DFT results

crystal  space group  functional  screening parameter [Å⁻¹]
Ga4P4Se3S13  P1  a fit to the RPA's screening (on r2SCAN's bands)  1.23